* amorphous Si₃N₄ with surface densities of 4.3 NH₂ and 4.3 NH per nm², reaction [C6H4N3]* + MoCl5 → Cl* + [C6H4N3]MoCl4 at a full inhibitor layer of benzotriazole (bound by benzotriazole + NH2* → C6H4N3* + NH3; 3.4 per nm²), surface cell area 1.16 nm², p = 10 Pa: transition-state theory on optB88-vdW//r2SCAN+rVV10 (remark: not checked against measurements; its edge-sharing tetrahedra may be unusually reactive; one patch of a glass that a learned potential made; the slab has a lower form; with estimated vibrations) log10 of the desorption rate constant of the gaseous product in s⁻¹ at 400 °C 12.8
* amorphous SiO₂ with 4.1×10¹⁴ OH/cm², reaction Mo(CO)6 → Mo(CO)5* + CO at a full inhibitor layer of methanesulfonic acid (bound by MeSO3H + OH* → CH3SO3* + H2O; 3.4 per nm²), less one molecule per cell,, surface cell area 1.45 nm², p = 10 Pa: transition-state theory on r2SCAN+rVV10 (remark: not checked against measurements; one patch of a glass that a learned potential made; the slab has a lower form; with estimated vibrations) log10 of the desorption rate constant of the gaseous product in s⁻¹ at 250 °C 12.1, log10 of the reaction probability at 250 °C -10.4